{"compound": "BBaCuLaO5", "space_group": "P4bm", "method": "r2SCAN meta-GGA", "constant-volume specific heat capacity at 298 K [J/g·K]": 0.397}